Calculated properties

With PET-MAD-S 1.6 (machine-learned potential), we obtain for a neutral As-on-P antisite defect in In2BPAs2 (space group Imm2) (30-atom cell, from the pure elements) a formation energy of 0.00 eV.
Calculations on a neutral Sb vacancy defect (site 2 of 3) in ordered InP0.5Sb0.5 (space group P3m1) (36-atom cell, from the pure elements) with DFT-LDA (remark: doubtful: it includes the strain energy of another functional's geometry) yield a formation energy of 1.96 eV.
Calculations on Fe6GeGa (space group P-6m2) with SevenNet-0 (machine-learned potential) yield a Debye characteristic temperature from elastic data of 314.6 K.
With PET-MAD-S 1.6 (machine-learned potential), we obtain for Sc5Pt4Ga (space group P4/mmm) a mean atomic volume of 17.9 A^3/atom.
With r2SCAN+D3(BJ), we obtain for a neutral V-on-Te antisite in VPt2Se4Te2 (space group C2/m) (27-atom cell, from the pure elements) a formation energy of 1.00 eV.
With hybrid DFT (HSE06), we obtain for the (100) surface of FeCo3Pd3 (space group Imm2) (4.0 Å film) a total magnetic moment per atom of 1.49 μB/atom.
With DFT (PBEsol), we obtain for the CsHO (100) surface (space group Pnma) (6.6 Å film) an ionization potential (IP) of 3.54 eV.
Calculations on the Mg5La2Sc (100) surface (space group I4/mmm) (5.0 Å film) with DFT (r2SCAN) (remark: doubtful: the cells may differ in a second way, such as a distortion that only some of them made, so their differences needn't come from the stated change) yield a work function of 3.43 eV.
With DFT (PBEsol), we obtain for the (010) surface of monoclinic ScOF (space group P21/c) (5.1 Å film) a surface energy γ of 2.05 J/m^2.
With hybrid DFT (HSE06), we obtain for In substituting for Si (site 3 of 5) in Ta3Si5C8 (space group Pm) (1 in 10) a substitution energy E_sub of 1.35 eV.
With DFT (r2SCAN), we obtain for a substitutional P impurity at the O site (next to 2 Al) in Sr3Al2O6 (space group I4/mmm) (1 in 24) a substitution energy E_sub of 7.85 eV.
Calculations on a substitutional Pt impurity at the Rh site in Rh2In9 (space group P2_1/c) (1 in 8) with PET-OMat-S (machine-learned potential) yield a substitution energy E_sub of -0.07 eV.